Computed values

1. Ca4Ga2As2S3 (space group R-3m, rhombohedral): HSE theoretical least direct gap 1.63 eV, theoretical band gap with spin-orbit coupling 1.42 eV
2. Ag3B5O9 (space group P212121, orthorhombic): HSE theoretical least direct gap 3.28 eV
3. RhGeTe (space group Pbca, orthorhombic): HSE theoretical least direct gap 0.81 eV, theoretical band gap with spin-orbit coupling 0.65 eV
4. ordered Hg0.8Zn0.2Te (space group R3m, rhombohedral): HSE theoretical least direct gap 0.23 eV, theoretical band gap with spin-orbit coupling 0.00 eV
5. Hg2CdZnS4 (space group P2, monoclinic): HSEsol theoretical least direct gap 1.06 eV, density 6.28 g/cm³, energy above competing phases 12 meV/atom
6. FeSbO4 (space group I41md, tetragonal): HSE theoretical least direct gap 3.13 eV, density 6.08 g/cm³, energy above competing phases -72 meV/atom; vs observed: FeSbO4 (rutile, P42/mnm): density = 6 g/cm³ (powder)
7. K2Zn3H8 (space group P4bm, tetragonal): HSE theoretical least direct gap 3.80 eV
8. HfSi5N8 (space group C2/m): HSE theoretical least direct gap 3.68 eV, theoretical band gap with spin-orbit coupling 3.48 eV, density 4.61 g/cm³, energy above competing phases 63 meV/atom